| Formula | Symmetry | Case | Method | Specific surface energy [J m-2] |
|---|---|---|---|---|
| (100)-oriented TaWMo surface | Fmm2 | 7.9 Å film | PBEsol | 3.8 |
| (100)-oriented NbAsP surface | C2/m | 11.9 Å film | r²SCAN | 2.2 |